Computed values

Q: What does DFT (PBEsol) give for ZrMoN2 (space group P-6, #174) (remark: doubtful)?
A: The DOS within ~0.4 eV of E_F is 0.224 states/eV per atom.